r2SCAN+rVV10 with HSE06 band edges gives an Ag(001) coating on BaSO$_{4}$(100) an n-type Schottky barrier of 3.14 eV. r2SCAN+rVV10 with HSE06 band edges gives Pnma Zr3N4(101) on R-3m NaHF2(01-12) an E$_{v}$(Zr$_{3}$N$_{4}$) - E$_{v}$(NaHF$_{2}$) of 6.41 eV and an E$_{c}$(Zr$_{3}$N$_{4}$) - E$_{c}$(NaHF$_{2}$) of -1.05 eV. HSE06 + SOC predicts that In0.0625Al0.875Ga0.0625Sb/InAs0.625Sb0.375 on InAs0.625Sb0.375(001) (remark: a layer has next to no gap) has an E$_{c}$(InAs$_{0.625}$Sb$_{0.375}$) - E$_{c}$(In$_{0.0625}$Al$_{0.875}$Ga$_{0.0625}$Sb) of -1.28 eV, an E$_{v}$(In$_{0.0625}$Al$_{0.875}$Ga$_{0.0625}$Sb) - E$_{v}$(InAs$_{0.625}$Sb$_{0.375}$) of -0.0689 eV, a computed E$_{g}$(In$_{0.0625}$Al$_{0.875}$Ga$_{0.0625}$Sb) of 1.35 eV and a computed E$_{g}$(InAs$_{0.625}$Sb$_{0.375}$) of 0.00490 eV. r2SCAN+rVV10 with HSE06 band edges gives P21/c Ba2TiO4(010) on P63/mmc MoTe2(0001) an E$_{v}$(Ba$_{2}$TiO$_{4}$) - E$_{v}$(MoTe$_{2}$) of -0.876 eV and an E$_{c}$(Ba$_{2}$TiO$_{4}$) - E$_{c}$(MoTe$_{2}$) of 3.68 eV.